Calculated properties

AlMe3 adsorbed on bare Al(111) (not dissociated, surface concentration 0.91E14 cm-2) was studied in r2SCAN+rVV10, where its ΔWF on adsorption equals 0.08 eV.
Within rev-vdW-DF2, Al(N(CH3)2)(acac) adsorbed on Al-terminated θ-CuAl2(001) (acac: acetylacetonate) is found to have a Δφ on adsorption at 1.83 nm² per adsorbate of -0.33 eV and a top harmonic vibrational frequency of the adsorbed species of 3045 cm^-1.
Within rev-vdW-DF2, C2H2 adsorbed on (110)-oriented, Al/Ni-terminated NiAl after predeposition of 12.8 Al atoms per nm² (lateral cell area: 0.94 nm²) is found to have an adsorption-induced work function shift Δφ of -0.36 eV and a top harmonic vibrational frequency of the adsorbed species of 2999 cm^-1.
EtSH adsorbed on bare Ti(0001) (coverage 0.84 per nm², intact) was studied in r2SCAN+rVV10 (remark: the slab's magnetism is unchecked; the slab's magnetism is probably much exaggerated; at best metastable, as a reacted form is lower in r2SCAN+rVV10), where its ΔWF on adsorption equals -0.61 eV and its magnitude of the net Hirshfeld spin moment on the adsorbate equals 0.19 μ_B.